When CaNiSn (P4/nmm) (+2% uniaxial strain along [001], other dimensions held) is calculated with r²SCAN, the average distance from each atom to its closest neighbor is 2.753 Å, the distance from calcium to the closest atom in its first coordination shell is 3.091 Å and the longest center-to-vertex distance in the Ca coordination polyhedron is 3.479 Å.